| Formula | Symmetry | Theory | Elastic shear modulus [GPa] | E [GPa] |
|---|---|---|---|---|
| BiGdPd₆Pt₂ | Amm2, No. 38 | r²SCAN | 50 | 135 |
| RhRuSbSc | F-43m, No. 216 | r²SCAN | 60 | 161 |